First-principles data

* ZrPt2Se5Te (Cm), sheet, 2 layers: r2SCAN+D3(BJ) cleaving energy 0.39 J m-2
* Mn3RhN (P-4m2), Ni substituting for Rh, 1 in 8: DFT-r2SCAN N(E) within ~0.4 eV of E_F 0.445 states/eV per atom, total spin moment per cell 0.062 μ_B, maximum atom-resolved spin moment 3.336 μ_B, spin polarization ratio near the Fermi energy 0.33 %
* cubic MnCu3Te4 (P-43m), V(Cu)⁰, 32-atom supercell: DFT-r2SCAN N(E) within ~0.4 eV of E_F 0.649 states/eV per atom, spin polarization ratio near the Fermi energy 12.16 %, total spin moment per cell 10.67 μ_B, maximum atom-resolved spin moment 3.899 μ_B
* hexagonal LaRhIn (P-62m): DFT-PBEsol cell volume per atom 22.4 Å³ per atom
* trigonal ZrNiCuAl (P-3m1): r2SCAN+rVV10+SOC N(E) within ~0.4 eV of E_F 0.486 states/eV per atom
* AuAlS2 (R-3m), (10-10) surface, 10.2 Å film: DFT-r2SCAN conduction band minimum below the vacuum level 5.79 eV
* monoclinic CdZn4S2Te3 (Cm): DFT-PBEsol wavenumber of the lowest-lying optical phonon at the Brillouin zone centre (negative if imaginary) 45.26 cm-1
* hexagonal La3NiInS7 (P63), Sb(S) (site 1 of 3), sublattice concentration 1/14: r2SCAN+rVV10 (remark: not the ground state) total spin moment per cell 5 μ_B, maximum atom-resolved spin moment 1.425 μ_B
* tetragonal Hf2NbGa (P4/mmm), (110) face, d_slab = 7.3 Å: DFT-PBEsol surface energy σ 1.95 J m-2
* monoclinic HfZrSeTe3 (Cm), I(Te) (site 2 of 3), sublattice concentration 1/18: PET-OMAD-S (machine-learned potential) (remark: doubtful: it includes the strain energy of another functional's geometry) substitution energy E_sub -0.39 eV
* orthorhombic Co4Pd3 (Immm): DFT-PBEsol N(E) within ~0.2 eV of E_F 0.965 states/eV per atom, spin polarization ratio near the Fermi energy -64.34 %, maximum atom-resolved spin moment 1.879 μ_B
* hexagonal PtNi2Cu3 (P-6m2): DFT-PBEsol C33 341.3 GPa, C44 52.07 GPa, ν_VRH 0.330, speed of sound (longitudinal, polycrystalline) 5.161 km s⁻¹, isotropic aggregate V_S 2.598 km s⁻¹, θ_D from elastic constants 380.1 K
* MgSn3O4 (C2/m), sheet, 1 layer: HSE06+D3 cleaving energy 0.35 J m-2
* Ruddlesden-Popper strontium orthotitanate, Ta(Ti), sublattice concentration 1/9: DFT-r2SCAN (remark: doubtful) total spin moment per cell 0.111 μ_B, maximum atom-resolved spin moment 0.011 μ_B
* monoclinic Sc5AsTe5 (C2/m): DFT-r2SCAN cell parameter a 12.94 Å, unit-cell parameter b 5.806 Å, lattice parameter c 8.165 Å
* Ti6Bi2N, thin (0001)-oriented layer, thickness t ≈ 14 Å (ordered-cell indices), As substitution at the outermost Bi sites: DFT-r2SCAN theoretical energy gap 0.00 eV
* orthorhombic BeZn2SSe2 (Imm2), (100) face, d_slab = 3.8 Å: HLE17 theoretical energy gap 3.70 eV
* ScCu6O8 (Fm-3m): HISS N(E) within ~0.4 eV of E_F 0.326 states/eV per atom
* orthorhombic MgCdSe2 (Pmc21), In(Cd), sublattice concentration 1/8: DFT-HSE06 theoretical largest eigenvalue gap in the neighborhood of the Fermi level 2.149 eV, theoretical energy gap between occupied and unoccupied states 0.000 eV
* monoclinic ZnInGa (C2/m), (001) face, d_slab = 11.9 Å: DFT-HSE06 (remark: doubtful: it includes the strain energy of another functional's geometry) surface energy σ 0.75 J m-2
* monoclinic Zr2Sn3Se10 (C2/m): PET-OMat-S+D3(BJ) (machine-learned potential) ΔE_f -0.74 eV per atom
* 1T-hafnium diselenide: DFT-PBEsol theoretical largest eigenvalue gap in the neighborhood of the Fermi level 0.439 eV, theoretical energy gap between occupied and unoccupied states 0.439 eV [measured: band gap 1.1 eV]
* tetragonal LuZnSn2 (P4/nmm): r2SCAN+SOC N(E) within ~0.2 eV of E_F 0.370 states/eV per atom
* SnGeTe2S2 (C2): DFT-r2SCAN ΔE_f -0.24 eV per atom